DFT results

gaseous NbCl5(py)⁺, doublet, cation of: pentachloro(pyridine)niobium; ωB97X-D3(BJ); distance from the Nb centre to the nearest ligand Cl atom: 2.227 Å; longest Nb–Cl distance from the central atom to a ligand: 2.449 Å; Nb–N interatomic distance: 2.316 Å; smallest angle between two Nb–Cl bonds at the same Nb atom: 62 °; widest angle at niobium between two Nb–Cl bonds: 155 °; smallest Cl–Nb–N bond angle: 80 °
gaseous NbCl5(NHMe2)⁺, doublet, in loosely held pieces, cation of: pentachloro(dimethylamine)niobium; ωB97X-D3(BJ); minimum internuclear distance r_min(Nb–Cl): 2.220 Å; Nb–N interatomic distance: 4.613 Å